Within rSCAN, ZrTiNi2Si4 in Pm is found to have a density of states within about 0.2 eV of the Fermi energy of 0.296 states/eV per atom. Within rVV10, ScBN₂ in P6̄m2 is found to have a density of states within about 0.2 eV of the Fermi energy of 0.431 states/eV per atom. Within PBE, Ta5Nb in Pmmm (on the lattice of Zr5Nb) is found to have a density of states within about 0.2 eV of the Fermi energy of 1.602 states/eV per atom. the tungsten molybdenum nitride WMoN₂ in Pmm2 was studied in PBEsol, where its density of states within about 0.2 eV of the Fermi energy equals 0.513 states/eV per atom, its polycrystalline shear modulus in the Voigt-Reuss-Hill approximation equals 164.0 GPa and its E_Hill equals 431.2 GPa. Within LDA, WPF in P6̄m2 is found to have a density of states within about 0.2 eV of the Fermi energy of 0.855 states/eV per atom. Within PBE+D3(BJ), Sb₂Te₃ (antimony telluride) in Immm (pressurized to 2 GPa) (remark: doubtful) is found to have a density of states within about 0.2 eV of the Fermi energy of 0.635 states/eV per atom and an enthalpy with the R3̄m phase taken as zero of 110.2 meV atom⁻¹. the gold zinc phosphide AuZnP₃ in C2/m (uniaxial strain ε = +3% along [100]) was studied in PBEsol, where its density of states within about 0.2 eV of the Fermi energy equals 0.233 states/eV per atom, its total energy per atom referenced to zero strain equals 3.982 meV atom⁻¹ and its uniaxial stress (+ tensile, − compressive) equals 2.501 GPa. Within PW91, RhCo in R-3m (+1.2% biaxial strain in the (11-20) plane) is found to have a density of states within about 0.2 eV of the Fermi energy of 1.565 states/eV per atom, a mean Fermi speed of 3.424 10⁵ m/s, a near-E_F spin polarization of -27.74 %, a largest atomic spin magnetic moment of 1.830 μB, a total energy per atom referenced to zero strain of 4.590 meV atom⁻¹ and a ⟨σ_∥⟩ (tension positive) of 4.766 GPa. Within PBEsol, an ultrathin sheet of NbSSe (same cell size and shape as MoSSe) is found to have a density of states within about 0.2 eV of the Fermi energy of 0.942 states/eV per atom. YTiGe in P4/nmm was studied in PBE, where its density of states within about 0.2 eV of the Fermi energy equals 1.056 states/eV per atom. Within LDA, PtRuNi2Si4 in Pm is found to have a density of states within about 0.2 eV of the Fermi energy of 0.276 states/eV per atom. In2Bi in P63/mmc was studied in r2SCAN (remark: doubtful), where its density of states within about 0.2 eV of the Fermi energy equals 0.354 states/eV per atom.